## In-Ga-Zn oxide (amorphous, 1:1:4 metal atomic ratio), In atom (bonded to 5 O; to 6 O without the defect; 2.44 Å from the defect) at an O vacancy holding one H (charge +1; as H on metal; the missing O was bonded to 1 In and 3 Zn; nearest metals Zn at 1.8 Å, Zn at 1.8 Å, Zn at 2.0 Å, In at 2.4 Å and Ga at 3.6 Å)
HSE06 on r2SCAN geometries results
remark: such values missed their lab check, which had only other elements; a learned potential made the glass
quadrupole coupling C_Q of ¹¹⁵In: -230 MHz

## tetragonal (P4mm) PbZr₀.₅Ti₀.₅O₃(001) sandwiched between short-circuited Ni(001) electrodes, 16 cation planes thick, ending in (Zr,Ti)O2 below and PbO above, ordered alloy, fcc Ni strained to fit the film, single domain
RPBE on r2SCAN+rVV10 geometries results
remark: not checked against measurements; an interface reacted
energy difference between the polarities (polarized up minus down): -0.97 J/m²

## dissociation of adsorbed HfBr into adsorbed Hf and adsorbed Br on Hf/N-terminated HfN(100)
RPBE//rev-vdW-DF2 results
remark: this method puts whole depositions too far uphill
reaction energy (each species adsorbed separately): 0.46 eV

## hydrogen-terminated GaN(0001̄) surface, reaction AlCl3(g) + H* → AlCl2* + HCl(g) (exchange with a surface group; the molecule's Cl atom bonds to the surface group's H atom, and the rest of the molecule stays on the surface) at a surface N atom, 0.75 ML H coverage, 1.05 nm² surface cell
HSE06-D3(BJ)//r2SCAN+rVV10 results
remark: not checked against measurements
adsorption energy before reaction (negative if bound): -3.85 eV
reaction energy (from the separated reactants to the separated products): -0.76 eV

## α-cristobalite SiO2(101) with 4.9 single silanols per nm², band of the antisymmetric N-C stretch of CH3 bonded to N (mixed with the rock of CH3 bonded to N; the higher in wavenumber of 2 such; one mode per cell) at the reacting site after the step O-H* + HfCp(NMe2)3 → O-Hf(C5H5)(NMe2)2* + HNMe2, 1.6 nm² cell
r2SCAN+rVV10 results
remark: the product may have lower forms
share of the named motion in the band: 74 %

## Cl-terminated Ge(100)-(2×1) (one Cl per dimer atom), one impact of a neutral 25 eV Ar atom, incidence normal to the surface, impact site 0.1 Å from the uppermost Ge atom, passing 0.70 Å from Cl sitting 2.0 Å above the top and 0.10 Å from Ge sitting at the top, target at 0 K
r2SCAN+rVV10 on r2SCAN geometries results
remark: not checked against measurements; not converged with the k-mesh; one trajectory, not a mean
lasting energy change (of the relaxed slab and whatever left it, at rest, over the untouched slab and the free projectile): 6.06 eV

## Si vacancy with added 3 H near the interface of nitrided SiO2 on 4H-SiC(11-20), depth 2.2 Å in 4H-SiC, interface 1
TASK results
remark: one site in one model; one charge is only metastable; the defect moves or rebonds away from this site; includes a wider rearrangement of the stack; its depth differs with its charge; the same calculation in HSE06 missed its lab check
transition level above valence band of 4H-SiC (+3/+1): -0.95 eV
transition level above valence band of 4H-SiC (+2/+1): -2.06 eV

## gaseous CBr3, name: tribromomethyl radical
binary-encounter-Bethe (BEB) theory on Hartree-Fock orbitals with an ωB97M-V threshold results
remark: this method missed its lab check
peak total electron-impact ionization cross section: 13.2 Å²

## gaseous In(hmds), name: (bis(trimethylsilyl)amido)indium
binary-encounter-Bethe (BEB) theory on G0W0 levels//ωB97X-D3(BJ) results
remark: not checked against measurements
electron energy at the peak of the ionization cross section: 69 eV

## uncovered Mo(110) substrate, one impact of a neutral 75 eV Ar atom, normal incidence, aimed 0.1 Å from the center of the widest gap in the top layer, impact parameters 1.56 and 1.72 Å to two top-layer Mo atoms, slab temperature 0 K, depth measured from the topmost host atom (negative above it)
r2SCAN molecular dynamics results
remark: one trajectory, not a mean
kinetic energy of the slab (at 0.7 fs): 0.00 eV
kinetic energy of the slab (at 4.1 fs): 0.00 eV
kinetic energy of the slab (at 7.5 fs): 0.00 eV
kinetic energy of the slab (at 10.9 fs): 0.00 eV
kinetic energy of the slab (at 14.4 fs): 0.03 eV
kinetic energy of the slab (at 18.1 fs): 0.44 eV

## surface-bound CH₃OH on aluminum-terminated Ni₂Al₃(101̄1)
detailed balance with unit sticking on rev-vdW-DF2 results
remark: this method missed its lab check on binding energies
log10 of the desorption rate constant in s⁻¹ (200 °C): 6.8
log10 of the desorption rate constant in s⁻¹ (300 °C): 8.3
log10 of the desorption rate constant in s⁻¹ (400 °C): 9.4

## gaseous InH2(OEt), name: ethoxodihydridoindium
binary-encounter-Bethe (BEB) theory on G0W0 levels//ωB97X-D3(BJ) results
remark: not checked against measurements
total electron-impact ionization cross section at 10 eV: 0.0280 Å²
total electron-impact ionization cross section at 12 eV: 0.524 Å²
total electron-impact ionization cross section at 15 eV: 1.86 Å²
total electron-impact ionization cross section at 20 eV: 4.63 Å²
total electron-impact ionization cross section at 30 eV: 8.60 Å²
total electron-impact ionization cross section at 50 eV: 12.1 Å²

## gaseous [LiF]2, name: lithium fluoride dimer
G0W0@ωB97X-D3(BJ)//ωB97X-D3(BJ) results
binding energy of occupied level 1 (counted from the highest, with levels of like energy grouped): 12.5 eV

## In-Ga-Zn oxide (amorphous, 2:3:1 metal atomic ratio), Zn atom (bonded to 4 O; 2.93 Å from the defect) at an O vacancy holding one H (charge -1; as H on metal; the missing O was bonded to 3 In; nearest metals In at 1.8 Å, In at 2.3 Å, In at 2.5 Å, Zn at 2.9 Å and Ga at 3.0 Å)
DFT (r2SCAN) results
remark: not checked against measurements; a learned potential made the glass; metals trap two of the electrons, and in HSE06 such forms are almost never as stable as charge +1; without the cell's charged background, about 0.2 eV higher per unit of positive charge; with the core hole its sign may differ
initial-state Zn 1s binding-energy shift (relative to its element's mean in the defect-free film): 0.38 eV
initial-state Zn 1s binding-energy shift (relative to the same atom without the defect): 0.17 eV

## titanium monosilicide (TiSi) (#62), Zr dopant on a Ti site (Zr_{Ti})
optB86b-vdW on r2SCAN geometries results
remark: not checked against measurements
solution energy (against bulk Zr and bulk Ti): -0.05 eV

## CuBr(110) surface, reaction Cu* + Br* → Cu vacancy + CuBr(g) at a top Cu atom (originally bonded to 3 Br), 1.78 nm² supercell
r2SCAN+rVV10 results
remark: not checked against measurements; the whole slab distorted, so it may not be the real surface
desorption energy of the etch product: 2.92 eV

## zinc-blende GaAs (F-43m), Si on Ga's site next to Zn on Ga's site, charge 0
DFT (r2SCAN) results
remark: such values missed their lab check; one k-point can split like atoms by about 0.3 eV
initial-state As 3d binding-energy shift from the perfect crystal (one atom 1.4 Å from the defect's centre): 0.06 eV
initial-state As 3d binding-energy shift from the perfect crystal (mean over 2 atoms 3.1 Å from the defect's centre): 0.36 eV
initial-state As 3d binding-energy shift from the perfect crystal (mean over 2 atoms 3.2 Å from the defect's centre): -0.34 eV
initial-state As 3d binding-energy shift from the perfect crystal (one atom 4.2 Å from the defect's centre, the lower in value of 2 sorts there): -0.35 eV
initial-state As 3d binding-energy shift from the perfect crystal (one atom 4.2 Å from the defect's centre, the higher in value of 2 sorts there): 0.38 eV

## baddeleyite-type hafnium oxide, Si–Zr defect pair (Si_{Hf}–Zr_{Hf}), charge -1, spin 1/2, about C1 symmetry, nucleus: O with 1 Si at 1.70 Å, 1 Hf at 2.12 Å and 1 Zr at 2.14 Å, 1.7 Å from the atom with the most spin
r2SCAN on HSE06 geometries results
remark: in a test radical the isotropic part was over 25% off the all-electron value
isotropic ¹⁷O hyperfine coupling a: -33.0 MHz
axial ¹⁷O hyperfine coupling b (A∥ = a + 2b): -7.52 MHz

## In-Ga-Zn oxide (amorphous, 10:1:1 metal atomic ratio), O atom (bonded to 4 In; 3.70 Å from the defect) at an O vacancy (charge +2; the missing O was bonded to 2 In and 1 Zn; nearest metals In at 2.4 Å, Zn at 2.5 Å, In at 2.6 Å, In at 3.3 Å and In at 3.6 Å)
LAK on r2SCAN geometries results
remark: such values missed their lab check; a learned potential made the glass; the structure isn't a minimum in HSE06; includes a lasting rearrangement of the glass
quadrupole coupling C_Q of ¹⁷O: 2.68 MHz

## hexagonal ZnO (layered, basal planes fixed flat) with 8.33% Li cation-site occupancy and a compensating O-site vacancy fraction of 4.17%, zero external stress, random alloy modelled by one Zn₄₄Li₄O₄₆ SQS
HSE06 on r2SCAN+rVV10 geometries results
remark: not checked against measurements
energy relative to the wurtzite phase: 102.8 meV per formula unit

## clean m-ZrO₂(001), surface Zr atom (bonded to 5 O, and to O of the adsorbate; 0.9 Å below the adsorbate-free surface's top heavy atom) beside reacted MeOH (split into CH3O (on Zr) and H (on O)), adsorbed at an areal density of 0.93/nm²
HSE06 ΔSCF on r2SCAN+rVV10 geometries results
remark: its lab check passed, but had no case like this; the surface is metastable, as it has a lower form; its calibration, in a metal, may not carry over; other products may be lower; less sure for a transition metal in a compound
core-level Zr 3d5/2 binding energy (from the vacuum level of the adsorbate-free surface, calibrated to one measured line): 187.28 eV

## Al(C₂H₅)₃_ad → Al(C₂H₅)₂_ad + C₂H₅_ad on Cl-precovered Al₃Ti(110) (Al-term., 10.0 Cl_ad/nm²), supercell area of 1.4 nm²
harmonic transition-state theory on rev-vdW-DF2 results
remark: this method missed its lab check on clean surfaces' barriers; the surface itself rearranges; the layer has a lower arrangement that the search missed; may include a further rebuilding of the surface; no saddle was found on the path; may be too fast, as any rise to the separated fragments isn't counted
log10 of the forward rate constant in s⁻¹ (200 °C): 7.5
log10 of the forward rate constant in s⁻¹ (300 °C): 8.8
log10 of the forward rate constant in s⁻¹ (400 °C): 9.8

## amorphous In-Ga-Zn oxide (In:Ga:Zn = 3:1:1), O atom (bonded to 3 In and 1 Ga; 3.02 Å from the defect) at an O vacancy holding one H (charge -1; as H on metal; the missing O was bonded to 4 In; nearest metals In at 2.2 Å, In at 2.3 Å, In at 2.5 Å, In at 2.6 Å and Ga at 3.5 Å)
HSE06 on r2SCAN geometries results
remark: such values missed their lab check; a learned potential made the glass; it may ionize in a larger cell; metals trap two of the electrons, and in HSE06 such forms are almost never as stable as charge +1; the sign means little, as η is near 1
quadrupole coupling C_Q of ¹⁷O: -0.89 MHz

## H-terminated Si(100)-(2×1) (one H per dimer atom), etch step (*Si)2(*SiH)Si• + C2F6(g) → (*Si)2(*SiH)SiF + CF3(CF2)(g) (the dangling bond taking F from C2F6), cell area 1.18 nm²
r2SCAN+rVV10 results
remark: this method missed its lab check on barriers; semilocal DFT tends to lower or remove radicals' barriers
activation barrier (from the adsorbed state): 1.15 eV
transition-state energy (relative to the separated reactants): 0.89 eV
reverse barrier (from the adsorbed products): 1.62 eV
overall barrier (largest rise from any state to a later one, desorption included): 1.15 eV